- gaseous Si(OH)(OEt)3⁺, doublet, cation of: triethoxy(hydroxy)silane: ωB97X-D3(BJ) shortest center-to-ligand Si-O distance 1.593 Å, longest Si(center)–O(ligand) distance 1.781 Å, narrowest O–Si–O angle 101 degrees, largest angle subtended at Si by two O atoms 120 degrees
- iridium (No. 225), uniaxial tension along [111] superimposed on a constant hydrostatic pressure of 8 GPa, other stress components relaxed, stress and strain relative to the hydrostatic state: r²SCAN (remark: past the first instability in r2SCAN) lateral strain in the [1-10] direction at 10% elongation -1.6 %, lateral strain in the [1-10] direction at 12.5% elongation -1.9 %, lateral strain in the [1-10] direction at 15% elongation -2.3 %, lateral strain in the [1-10] direction at 17.5% elongation -2.6 %, lateral strain in the [1-10] direction at 20% elongation -2.9 %, lateral strain in the [1-10] direction at 22.5% elongation -3.2 %
- Si(100)-(2×1), with one H on each dimer atom, etch step (*Si)2(*SiH)SiF + HF(g) → (*Si)2SiF2 + *SiH2 (HF breaking the Si-Si dimer bond; biaxially strained by -2%), 1.14 nm² cell: transition-state theory on rev-vdW-DF2//r2SCAN+rVV10 (remark: r2SCAN+rVV10 missed its lab check on barriers) base-10 logarithm of the forward rate per unoccupied site in s⁻¹, from the gas at 1 Torr, 25 °C -14.4, base-10 logarithm of the forward rate per unoccupied site in s⁻¹, from the gas at 1 Torr, 250 °C -6.8, base-10 logarithm of the forward rate per unoccupied site in s⁻¹, from the gas at 1 Torr, 600 °C -2.7, log10 of the first-order rate constant in s⁻¹ for reaction of the adsorbed reactant at 25 °C -9.7, log10 of the first-order rate constant in s⁻¹ for reaction of the adsorbed reactant at 250 °C -0.2, log10 of the first-order rate constant in s⁻¹ for reaction of the adsorbed reactant at 600 °C 4.9
- antipolar orthorhombic (Pbca) HfO2 doped with 6.25 cat.% Nd, charge-compensated by oxygen vacancies on 1.56% of the O sites, zero stress, one Hf30Nd2O63 special quasirandom structure (SQS): DFT-LDA (remark: not checked against measurements) shortest lattice parameter of the pseudocubic cell 4.992 Å, intermediate edge length of the pseudocubic cell 5.037 Å, longest pseudocubic lattice constant 5.198 Å
- Y-doped wurtzite GaN with Y on 33.3% of cation sites, (0001)-oriented film at -3% biaxial strain, single Ga32Y16N48 special quasirandom structure, lowest unconstrained polarization-switching path found for 48 formula units: r2SCAN+rVV10 (remark: not checked against measurements) activation barrier for ferroelectric switching 51.3 meV per formula unit
- an isolated pair of neutral K and Ba atoms, lowest electronic state found, relative to the separate atoms: scalar-relativistic PBE0 (remark: not checked against measurements) interatomic potential energy U(r) at r = 3.25 Å 0.392 eV, interatomic potential energy U(r) at r = 3.5 Å 0.202 eV, interatomic potential energy U(r) at r = 3.75 Å -0.038 eV
- amorphous SiO2 with Si-bound CH3 groups at an areal density of 4.1 nm⁻², reaction MoOCl4 → MoOCl3* + Cl* (opening one of the surface's Si-O bonds), in-plane cell area 1.45 nm², pressure of the gas 10 Pa: transition-state theory on rev-vdW-DF2//r2SCAN+rVV10 (remark: this method missed its lab check on sticking probabilities; a higher saddle may lie on the way; may include the release of crowding strain; one patch of a glass that a learned potential made; the slab may have a lower form; with estimated vibrations) log10 of the surface reaction rate constant relative to the adsorbed state, k in s⁻¹, T = 250 °C -0.2
- OH/H-terminated Ge(100)-(2×1) (one of each per dimer, all OH on the same side of the dimer row), band of the antisymmetric C-H stretch of CH3 bonded to N (the higher in wavenumber of 2 such; 3 modes per cell) at the reacting site after the step O-H* + Hf(NMe2)4 → O-Hf(NMe2)3* + HNMe2, A_cell = 1.3 nm²: r2SCAN+rVV10 (remark: not checked against measurements; this method's intensities are noisy on Si and Ge, and weak ones by twofold or more; the product may have lower forms) I_IR per cell (E ⊥ surface) 6.0 km/mol
- the reaction Ru(CH3C(O)CHC(CH2)O)(acac)(CO)2* → Ru(acac)(CO)2* + CH3C(O)CHC(CH2)O* on Ru(0001) precovered with 15.7 Si per nm², 1.59 nm² cell, acac: acetylacetonate: optB88-vdW//rev-vdW-DF2 (remark: the same calculation in rev-vdW-DF2 missed its lab check on clean surfaces' barriers; an adsorbed state may be short-lived; the search may have missed a lower arrangement of the layer; the barrier may be far too high, as the top wasn't joined to the reactant; no saddle, as the path falls straight to the products; further bonds break past the saddle) top of the proposed energy profile, referenced to the adsorbed reactant 0.63 eV
- CH3C(CH)NCCHN* on Co/Si-terminated CoSi(100): r2SCAN+rVV10//rev-vdW-DF2 (remark: the same calculation in rev-vdW-DF2 missed its lab check; the slab's lower magnetic state isn't used) reaction energy to form it from the gases CH4, NH3 and H2 7.16 eV
- fluorine-passivated α-Al2O3(0001) with 10.2 fluorine atoms per nm², reaction Al(hfac)2* + F* + Hhfac(g) → Al(hfac)3* + HF(g) at a top Al atom (originally bonded to 3 F and 3 O), on a reconstructed surface, cell area 1.37 nm²: rev-vdW-DF2//r2SCAN+rVV10 (remark: not checked against measurements; a state may be metastable; crowded by its periodic images; the starting site has a lower form; the surface has many rebuilt forms, and lower ones may exist) reaction energy ΔE for taking up the ligand 0.80 eV
- CoSi2 (Fm-3m), Ru migration by the vacancy mechanism, on Co's site, paired with a vacancy of Co: optB86b-vdW on r2SCAN geometries (remark: not checked against measurements) binding energy of the solute–vacancy pair (positive values mean binding) 0.13 eV
- yttrium aluminum nitride YAl3N4 (No. 8), substitutional Fe on the Al site, alloy with ordered site occupancy, 2a crystallographic site with 4 adjacent nitrogen atoms, 1.96 Å away on average: r2SCAN with HSE06 band edges (remark: a charge may not be stable; the carriers may be the host's own; this method missed its lab check) most positive stable charge state 3 e
- wurtzite CoO(0001) with 5.7 bridging OH per nm² (a model of cobalt's native oxide), reaction MoCl5 → MoCl4* + Cl* at a full inhibitor layer of acetylacetone (enol) (bound by Hacac + OH* → C5H7O2* + H2O; 2.8 per nm²), 1.40 nm² cell, gas at 10 Pa: transition-state theory on rev-vdW-DF2//r2SCAN+rVV10 (remark: not checked against measurements; a higher saddle may lie on the way; from a constrained structure, not a true saddle; its electronic state is in doubt; this method nearly closes the oxide's gap; with estimated vibrations) Arrhenius activation energy at 400 °C, relative to the adsorbed state 1.08 eV, log10 of the surface reaction rate constant relative to the adsorbed state, k in s⁻¹, T = 400 °C 5.1, log10 of the forward rate per site in s⁻¹ at 400 °C, ignoring the reverse reaction 4.1
- intact O2 molecule in the interstitial space of amorphous In–Ga–Zn oxide (In/Ga/Zn = 1/2/1), site: beside a void, form at q = 0: triplet O2, metal bonds: none on either O: HSE06 (relaxed in HSE06) (remark: a learned potential made the glass; not checked against measurements, and a related check on crystals missed; one site in one model; includes a lasting rearrangement of the glass) correlation energy U -0.20 eV
- gas-phase dissociation Fe(chd)(CO)2⁺ → Fe(chd)(CO)⁺ + CO, chd: 1,3-cyclohexadiene: ωB97M-V//ωB97X-D3(BJ) (remark: not checked against measurements) 0 K dissociation energy 0.89 eV
- an isolated pair of neutral P and Zn atoms, lowest electronic state found, spin-unrestricted: scalar-relativistic r2SCAN ⟨S²⟩ at 1.8 Å 0.76, ⟨S²⟩ at 2 Å 0.76, ⟨S²⟩ at 2.2 Å 3.76
- beta-gallium oxide, substitutional Rh on the Ga site, ground-state structure at each charge state q: HSE (remark: the supercell may bias an open shell's anisotropy; not checked against measurements) formation energy relative to the unstrained crystal at -1.5% hydrostatic volume strain, charge +2, Fermi energy at the valence band edge 34 meV, formation energy relative to the unstrained crystal at +1.5% hydrostatic volume strain, charge +2, Fermi energy at the valence band edge -35 meV, change in defect formation energy at -2% biaxial strain in the (001) plane for charge state +2, with the Fermi level at the VBM 31 meV, change in defect formation energy at +2% biaxial strain in the (001) plane for charge state +2, with the Fermi level at the VBM 134 meV, formation energy relative to the unstrained crystal at -1% strain under [100] uniaxial stress, charge +2, Fermi energy at the valence band edge -17 meV, formation energy relative to the unstrained crystal at +1% strain under [100] uniaxial stress, charge +2, Fermi energy at the valence band edge 18 meV
- gaseous RuHF2, name: difluorohydridoruthenium: binary-encounter-Bethe (BEB) theory on Hartree-Fock orbitals with an ωB97M-V threshold (remark: not checked against measurements; Hartree-Fock's electronic state may differ from DFT's) Maxwellian EII rate coefficient at kT_e = 2 eV 4.5e-17 m³/s, Maxwellian EII rate coefficient at kT_e = 3 eV 5.2e-16 m³/s, Maxwellian EII rate coefficient at kT_e = 5 eV 4.7e-15 m³/s, Maxwellian EII rate coefficient at kT_e = 10 eV 3.2e-14 m³/s
- amorphous In-Ga-Zn oxide (In:Ga:Zn = 5:1:3), Zn atom (neighbours O at 1.95, 1.96 and 1.97 Å; nearest metal Zn at 2.69 Å; 1.88 Å from the defect) with the most spin in its sphere at an O vacancy (charge +1; the missing O was bonded to 3 In and 1 Zn; nearest metals Zn at 1.9 Å, In at 2.1 Å, In at 2.2 Å, In at 2.8 Å and Zn at 3.0 Å): r²SCAN (remark: not checked against measurements; a learned potential made the glass; it may ionize in a larger cell; the isotropic part lacks core polarization; this form is never the stable one in HSE06) A_iso(⁶⁷Zn) 246 MHz, smallest-magnitude principal value of the ⁶⁷Zn hyperfine tensor 237 MHz, principal ⁶⁷Zn HFCC (middle in magnitude) 240 MHz, largest-magnitude principal value of the ⁶⁷Zn hyperfine tensor 262 MHz
- amorphous In-Zn mixed oxide with a molar In-to-Zn ratio of 1:3, O atom (bonded to 1 In and 3 Zn; 2.75 Å from the defect) at an O vacancy holding one H (charge +1; as H on metal; the missing O was bonded to 1 In and 3 Zn; nearest metals In at 1.9 Å, Zn at 2.0 Å, Zn at 2.0 Å, Zn at 2.3 Å and Zn at 3.4 Å): r²SCAN (remark: such values missed their lab check; a learned potential made the glass; includes a lasting rearrangement of the glass) nuclear quadrupole coupling constant C_Q of ¹⁷O 4.13 MHz, quadrupolar asymmetry 0.78
- single W adatom on free-standing monolayer h-BN with one B monovacancy under 6% biaxial tensile strain: rev-vdW-DF2 on r2SCAN+rVV10 geometries (remark: not checked against measurements; assumes that the spin changes freely; leaving the opening costs more) cross-layer diffusion barrier starting at the landing site 0.15 eV
- gaseous PtCl2(CO), name: carbonyldichloroplatinum: ωB97M-V//ωB97X-D3(BJ) Pt 5d contribution to the orbital occupied by the extra electron at the optimized anion geometry 40 %, Cl 3p contribution to the orbital occupied by the extra electron at the optimized anion geometry 35 %, Pt 6s contribution to the orbital occupied by the extra electron at the optimized anion geometry 12 %, r_rms of the extra electron's orbital in the relaxed anion 2.0 Å
- reaction Ir(NH2)2(g) + e⁻ → Ir(NH2)(g) + NH2⁺(g) + 2e⁻: B2GP-PLYP-D3(BJ)//ωB97X-D3(BJ) (remark: not checked against measurements) thermochemical threshold at 0 K 14.75 eV